First-principles data

| Crystal | Space group | Case | Method | Remark | Result |
|---|---|---|---|---|---|
| a-InGaZnO4 (cooling rate 270 K/ps) | - | Ga atom (with a share of the trapped electrons; neighbours O at 1.87, 1.93 and 2.06 Å; nearest metal In at 2.85 Å; 1.55 Å from the defect) at an O vacancy (charge 0; the missing O was bonded to 2 In, 1 Ga and 1 Zn; nearest metals Ga at 1.5 Å, Zn at 2.2 Å, In at 2.3 Å, In at 2.8 Å and Ga at 3.3 Å) | r2SCAN | a learned potential made the glass | gain of s electrons in the atom's sphere (relative to the same atom without the defect) 0.11 |
| the aqueous cleavage of the In-O bond of In(OH)F(H2O)-OIn(OH)2(H2O) (a cluster model of In2O3) by H2O2 (keeping its O-O bond) | - | 3 further explicit waters, etchant at 1 mol/L, a path on which the metal first binds the new group | r2SCAN-D4/SMD//B3LYP-D4 | this method missed its lab check; includes the metal's uptake of water; the metal may hold too few waters; forms with a further bridge, which can be much lower, were left out | Gibbs energy of the reactant complex relative to the separated reactants (25 °C) -55.7 kJ/mol; Gibbs energy of the first transition state relative to the separated reactants (In-O forms, 25 °C) -22.3 kJ/mol; Gibbs energy of the first intermediate relative to the separated reactants (with the bond whole and a new group other than water on the metal, 25 °C) -51.7 kJ/mol; Gibbs energy of the second intermediate relative to the separated reactants (with the bond whole and a new group other than water on the metal, 25 °C) -63.5 kJ/mol; Gibbs energy of the third transition state relative to the separated reactants (In-O breaks and H transfer, 25 °C) -17.8 kJ/mol; Gibbs energy of the product complex relative to the separated reactants (25 °C) -38.0 kJ/mol |
| clean (100) surface of copper | - | full inhibitor layer of (dimethylamino)trimethylsilane (bound by SiMe3(NMe2) → SiC5H14N* + ½ H2), 1.01 nm² cell, 2.0 molecules per nm² | optB88-vdW//r2SCAN+rVV10 | r2SCAN+rVV10 missed its lab check on layers' densities and losses; the full layer is unfavourable at 200 °C and 100 Pa | mean reaction energy per molecule -0.21 eV; reaction energy of putting back the most weakly held molecule -0.19 eV |
| amorphous mixed oxide of indium, gallium and zinc in the atomic proportions 2:1:1 | - | O atom (bonded to 3 In and 1 Zn; 3.55 Å from the defect) at interstitial H (charge -1; as H on metal; nearest metals In at 1.8 Å, Ga at 2.6 Å, Zn at 2.7 Å, Zn at 2.7 Å and In at 2.7 Å) | LAK on r2SCAN geometries | such values missed their lab check; a learned potential made the glass; usually not the lowest form at this charge; includes a lasting rearrangement of the glass | quadrupole coupling C_Q of ¹⁷O 1.53 MHz |
| the reaction CH2CHCO* + O* → CH2CCO* + OH* on Rh(111) | - | - | RPBE//rev-vdW-DF2 | - | activation barrier from the separately adsorbed reactants 1.57 eV |
| amorphous mixed oxide of indium, gallium and zinc in the atomic proportions 3:1:2 | - | O atom (bonded to 2 In and 2 Zn; 2.46 Å from the defect) (the higher in coupling of 2 such) at interstitial H (charge -1; as H on metal; nearest metals In at 1.8 Å, Zn at 1.8 Å, In at 2.8 Å, Zn at 2.8 Å and Zn at 3.0 Å) | r2SCAN | such values missed their lab check; a learned potential made the glass; usually not the lowest form at this charge; includes a lasting rearrangement of the glass | quadrupole coupling C_Q of ¹⁷O 3.40 MHz; field-gradient asymmetry η 0.53 |
| fluorinated β-Ga2O3(010), with 11.6 F per nm² | - | ligand transfer F* + TiCl4 → Cl* + TiFCl3, which hands Cl to a top Ga atom (originally bonded to 3 F and 2 O; already with 1 Cl in place of as many F), 1.37 nm² cell | transition-state theory on r2SCAN+rVV10 | this method missed its lab check on barriers; a higher saddle may lie on the way; a lower path may exist; the surface is metastable, as it has a lower form | log10 of the rate of crossing the barrier in s⁻¹ (from the gas at 1 Torr, per free site, 350 °C) 4.0; log10 of the rate constant of crossing the barrier in s⁻¹ (from the adsorbed state, 150 °C) 4.3; log10 of the rate constant of crossing the barrier in s⁻¹ (from the adsorbed state, 250 °C) 5.7; log10 of the rate constant of crossing the barrier in s⁻¹ (from the adsorbed state, 350 °C) 6.7 |
| pristine molybdenum (110) substrate | - | O atom (in C5H13O2Si; bonded to C and Si, and to 2 Mo of the surface) of reacted Si(nPr)(OMe)3 (split into C5H13O2Si (on Mo) and CH3O (on Mo)), coverage 0.65 per nm² | r2SCAN ΔSCF on r2SCAN+rVV10 geometries | its lab check passed, but had no case like this; other products may be lower | core-level O 1s binding energy (from the Fermi level, calibrated to one measured line) 532.85 eV |
| zinc-blende InAs | F-43m | vacancy on In's site, charge -3, no free-carrier scattering | PBEsol (partly with r2SCAN force constants) + T-matrix and Boltzmann transport | the same calculation in r2SCAN missed its lab check on dopants that give free carriers; the defect's scattering is probably a little low; from a small supercell, whose images affect the defect strongly; the host's gap nearly or wholly closes in this functional; a lower structure may have been missed; this charge state may not be the stable one | lattice thermal conductivity at 300 K (1e17 defects/cm³) 20.7 W/(m K); lattice thermal conductivity at 300 K (1e18 defects/cm³) 19.8 W/(m K); lattice thermal conductivity at 300 K (1e19 defects/cm³) 15.1 W/(m K); lattice thermal conductivity at 300 K (1e20 defects/cm³) 7.19 W/(m K); lattice thermal conductivity at 300 K (1e21 defects/cm³) 2.69 W/(m K) |
| α-cristobalite SiO2(101) with 2.4 OSiMe3 and 2.4 OH per nm² | - | C atom (in C5H10O2; bonded to 3 H and C; one of 3 alike) of reacted tBuCOOH (turned into C6H13O2 (with CH3 from the slab, on Si)), coverage 0.61 per nm² | HSE06 ΔSCF on r2SCAN+rVV10 geometries | its lab check passed, but had no case like this; one of several forms of this termination; other products may be lower | core-level C 1s binding energy (from the vacuum level of the adsorbate-free surface, calibrated to one measured line) 289.86 eV |
| gas-phase insertion reaction of SiH2 with AlH(CH3)2 giving AlH(SiH2CH3)(CH3) | - | - | r2SCAN-D4//ωB97X-D3(BJ) | - | reaction enthalpy at 298 K -239.9 kJ/mol |
| gaseous Mo(NMe2)4 | - | name: tetrakis(dimethylamido)molybdenum | ωB97M-V//ωB97X-D3(BJ) | - | Mo 4d share of the orbital emptied by vertical ionization 91 %; C 2p share of the orbital emptied by vertical ionization 6 %; root-mean-square radius of the orbital emptied by vertical ionization 1.4 Å |